Computed values

ordered GaP₀.₂As₀.₈ in Cm by r2SCAN+D4 (remark: doubtful: it includes the strain energy of another functional's geometry) => formation energy -0.46 eV atom⁻¹
ScAl₂B₅P₈ in Cm by r²SCAN => formation energy -0.27 eV atom⁻¹
ordered Sr₀.₅Ca₀.₅ZrO₃ in Imm2 by GGA-PBEsol => formation energy -3.38 eV atom⁻¹
Co₂AgAl₂ in I4/mmm by LAK (remark: doubtful: it includes the strain energy of another functional's geometry) => formation energy -0.09 eV atom⁻¹
alpha-AgF₂ in Pbca by PBE+D3(BJ) => formation energy -1.09 eV atom⁻¹; vs measured: formation enthalpy = -370 kJ/mol (298 K)
AlIn2GaO6 in R3 by MACE-MPA-0+D3(BJ) (machine-learned potential) => formation energy -2.17 eV atom⁻¹
BaBF₄I in F-43m by PET-MAD-S 1.6 (machine-learned potential) => formation energy -3.15 eV atom⁻¹
Ti₄CN₃ in C2/m by GGA-PBEsol (remark: doubtful: it includes the strain energy of another functional's geometry) => formation energy -1.88 eV atom⁻¹
Ni2Si in Pnma by GGA-PBEsol => formation energy -0.63 eV atom⁻¹; vs measured: formation enthalpy = -33.5 kcal/mol, or -0.484 eV/atom (298 K, listed as formation energy)
KScZr₂O₆ in Amm2 by DFT-LDA (remark: doubtful: it includes the strain energy of another functional's geometry) => formation energy -3.41 eV atom⁻¹
SnC in P6₃mc, initial space group P63mc, form 2 by r²SCAN => formation energy 0.69 eV atom⁻¹
ordered W₀.₅Mo₀.₅SSe in P-6m2 by r²SCAN (remark: doubtful: it includes the strain energy of another functional's geometry) => formation energy -0.77 eV atom⁻¹
BiSbTe₄ in C2/m by GGA-PBE (remark: doubtful: it includes the strain energy of another functional's geometry) => formation energy -0.04 eV atom⁻¹
ordered TiS₀.₂₅Se₁.₇₅ in P3m1 by rev-vdW-DF2 => formation energy -1.06 eV atom⁻¹
Ti₂SnO₆ in C222 by GGA-PBEsol => formation energy -2.47 eV atom⁻¹
GeSb₂SeTe₃ in R3m by PET-MAD-S 1.6 (machine-learned potential) => formation energy 0.04 eV atom⁻¹
Pb₃CdSn₂Se₆ in Cmmm by GGA-PBEsol => formation energy -0.48 eV atom⁻¹
TiSiC2 in P63mc by GGA-PBEsol => formation energy -0.10 eV atom⁻¹
ordered TiTa₀.₅Nb₀.₅Ru₂ in Pmmm by PET-MAD-S 1.6 (machine-learned potential) => formation energy -0.59 eV atom⁻¹
WZrSSe₃ in P3m1 by r2SCAN+rVV10 (remark: doubtful: it includes the strain energy of another functional's geometry) => formation energy -0.95 eV atom⁻¹
InBiS in P3m1 by GGA-PBEsol => formation energy -0.18 eV atom⁻¹
Ni₄Cd₃Si₃ in Pm by SevenNet-0 (machine-learned potential) (remark: doubtful: it relaxed to a cell whose proportions differ from the given one's by over 8%) => formation energy -0.27 eV atom⁻¹
AuCr₂RuO₄ in C2/m by GGA-PBE (remark: not the ground state) => formation energy -1.12 eV atom⁻¹
HfNb₅C₃N₃ in Cm by PET-OMAD-S (machine-learned potential) => formation energy -1.04 eV atom⁻¹
WPF in P-6m2 by PBE+D3(BJ) => formation energy -0.37 eV atom⁻¹
FeCo₃PtNi₃ in P-4m2 by vdW-DF-cx => formation energy -0.03 eV atom⁻¹
HgSiO₃ in C2/m by MACE-MPA-0+D3(BJ) (machine-learned potential) => formation energy -1.81 eV atom⁻¹
CuBiNF in P3m1 by MS2 => formation energy -0.06 eV atom⁻¹
ordered PdGe₀.₅Si₀.₅ in P4mm by PET-OMat-S (machine-learned potential) => formation energy -0.43 eV atom⁻¹
Fe4Ni3 in Immm by GGA-PBEsol => formation energy -0.01 eV atom⁻¹
TiNbNi₄Al₂ in P4/mmm by GGA-PBE => formation energy -0.53 eV atom⁻¹
Mg₄ReN₄ in P-43m by GGA-PBEsol => formation energy -0.06 eV atom⁻¹